Calculated properties

| Crystal | Space group | System | Functional | Remark | Result |
|---|---|---|---|---|---|
| inverse spinel Mg2SnO4 | Imma | interstitial O, in the growth that favours it most | r2SCAN with HSE06 band edges | further charges may be stable | formation energy with Fermi level at valence band top (charge +1) 1.53 eV; formation energy with Fermi level at valence band top (charge 0) 3.03 eV; formation energy with Fermi level at valence band top (charge -1) 6.84 eV; formation energy with Fermi level at valence band top (charge -2) 10.79 eV |
| cubic cadmium selenide | F-43m | cadmium-site samarium (Sm_Cd), in the growth regime where the defect forms most readily | r2SCAN+rVV10 with HSE06 band edges | - | formation energy with Fermi level at valence band top (charge +1) -0.23 eV; formation energy with Fermi level at valence band top (charge 0) 1.27 eV |
| copper mercury oxide Cu₂HgO₄ | I4₁/a | oxygen-site carbon (C_O), chemical potentials set by the host's decomposition products | r2SCAN with HSE06 band edges | further charges may be stable | formation energy with Fermi level at valence band top (charge +2) 5.80 eV; formation energy with Fermi level at valence band top (charge +1) 6.51 eV |
| magnesium mercury selenide MgHg₂Se₃ | Imm2 | hydrogen interstitial (Hᵢ), in the growth regime where the defect forms most readily | r2SCAN+rVV10 with HSE06 band edges | - | formation energy with Fermi level at valence band top (charge +1) 0.46 eV; formation energy with Fermi level at valence band top (charge 0) 1.43 eV |